amorphous Si₃N₄ with NH₂ and NH surface densities of 4.3 and 4.3 nm⁻², respectively, O atom (in C6MoO6; bonded to C, and to Si of the surface) of reacted Mo(CO)6 (turned into C6H2MoNO6 (with NH2 from the slab, on Si)), coverage 0.86 per nm² by HSE06 ΔSCF on r2SCAN+rVV10 geometries (remark: its lab check passed, but had no case like this; one small patch, and a learned potential made the glass; the surface is metastable, as it has a lower form; other products may be lower) => binding energy E_b of the oxygen 1s level with respect to the vacuum level of the surface without adsorbates (calibrated to one measured line) 536.54 eV
(101)-oriented α-cristobalite SiO₂ with a single-silanol surface concentration of 4.9 × 10¹⁴ cm⁻², surface O atom (bonded to Si, and to Hf of the adsorbate; 0.4 Å below the adsorbate-free surface's top heavy atom) beside the adsorbed product of the step O-Hf(NEtMe)2(OH)* + H2O → O-Hf(NEtMe)(OH)2* + HNEtMe (earlier: Hf(NEtMe)4 binds at O-H and loses NEtMe as HNEtMe, then H2O replaces the grafted group's NEtMe with OH, releasing HNEtMe), coverage 0.61 per nm² by PBEsol ΔSCF on r2SCAN+rVV10 geometries (remark: its lab check passed, but had no case like this; the product may have lower forms) => binding energy E_b of the oxygen 1s level with respect to the vacuum level of the surface without adsorbates (calibrated to one measured line) 536.96 eV, O 1s core-level shift with respect to the substrate line -0.98 eV
hydroxylated monoclinic HfO₂ (1̄11) facet with 2.3 terminal OH and 2.3 μ-OH groups per nm², O atom (bonded to C and Si, and to Hf of the surface) of intact adsorbed SiMe3(OEt), coverage 0.76 per nm² by r2SCAN ΔSCF on r2SCAN+rVV10 geometries (remark: its lab check passed, but had no case like this) => binding energy E_b of the oxygen 1s level with respect to the vacuum level of the surface without adsorbates (calibrated to one measured line) 537.76 eV, O 1s core-level shift with respect to the substrate line 2.56 eV, initial-state contribution to the O 1s core-level shift relative to the substrate peak 1.60 eV, core-hole screening contribution to the O 1s BE shift relative to the substrate signal 0.96 eV
bare α-Al2O3(0001), surface O atom (bonded to 5 Al; 2.2 Å below the adsorbate-free surface's top heavy atom; one of 3 alike) beside the adsorbed product of the step SiMe3(NMe2) → SiMe3* + NMe2*, coverage 0.73 per nm² by HSE06 ΔSCF on r2SCAN+rVV10 geometries (remark: its lab check passed, but had no case like this; the product may have lower forms) => binding energy E_b of the oxygen 1s level with respect to the vacuum level of the surface without adsorbates (calibrated to one measured line) 535.69 eV, O 1s core-level shift with respect to the substrate line 0.45 eV
a-InGaZnO₄ with OH coverage of 6.9 nm⁻², surface O atom (bonded to Ga, and to Zn of the adsorbate; 0.7 Å above the adsorbate-free surface's top heavy atom) beside the adsorbed product of the step O-H* + O-ZnEt* → (O)2Zn* + C2H6 (earlier: ZnEt2 binds at O-H and loses Et as C2H6), coverage 0.86 per nm² by r2SCAN ΔSCF on r2SCAN+rVV10 geometries (remark: its lab check passed, but had no case like this; one small patch, and a learned potential made the glass; the surface is metastable, as it has a lower form; the product may have lower forms) => binding energy E_b of the oxygen 1s level with respect to the vacuum level of the surface without adsorbates (calibrated to one measured line) 534.73 eV, O 1s core-level shift with respect to the substrate line 0.19 eV, initial-state contribution to the O 1s core-level shift relative to the substrate peak -0.27 eV, core-hole screening contribution to the O 1s BE shift relative to the substrate signal 0.46 eV
adsorbate-free Ru(0001), O atom (bonded to C, and to Ru of the surface; one of 2 alike) of intact adsorbed CO2, coverage 0.99 per nm² by r2SCAN ΔSCF on r2SCAN+rVV10 geometries => Fermi-referenced O 1s XPS binding energy calibrated to a single measured peak 530.23 eV
bare NiAl(110), O atom (bonded to C, and to Al of the surface) of intact adsorbed COS, coverage 1.08 per nm² by PBEsol ΔSCF on r2SCAN+rVV10 geometries (remark: its lab check passed, but had no case like this; at best metastable, as a reacted form is lower) => Fermi-referenced O 1s XPS binding energy calibrated to a single measured peak 530.93 eV
Ti₃AlC(001)/amorphous HfO₂/Ti₃AlC(001), O atom (bonded to 3 Hf at 2.13 to 2.25 Å and 1 Ti at 2.31 Å; 2.4 Å into the amorphous HfO2 from the electrode's outer plane) in a stack by r2SCAN ΔSCF (remark: atoms' shifts narrowly missed their lab check; one small model of the interface; the stack's own moments are left out; the oxide's binding energies are probably too high) => XPS binding energy of O 1s with respect to the Fermi level, calibrated to a single experimental line 531.34 eV
Mo(110), with half a layer of O in threefold hollows (2×1), O atom (in Cl3MoO; bonded to Mo) of reacted MoOCl4 (split into Cl3MoO (on Mo and O) and Cl (on Mo)), coverage 0.89 per nm² by PBEsol ΔSCF on r2SCAN+rVV10 geometries (remark: its lab check passed, but had no case like this; other products may be lower) => Fermi-referenced O 1s XPS binding energy calibrated to a single measured peak 530.65 eV
Si-terminated bare CoSi₂(111) surface (outermost trilayer Si-Co-Si), O atom (bonded to H and C, and to Si of the surface) of intact adsorbed CF3COOH, coverage 0.91 per nm² by r2SCAN ΔSCF on r2SCAN+rVV10 geometries (remark: its lab check passed, but had no case like this; at best metastable, as a reacted form is lower) => Fermi-referenced O 1s XPS binding energy calibrated to a single measured peak 533.66 eV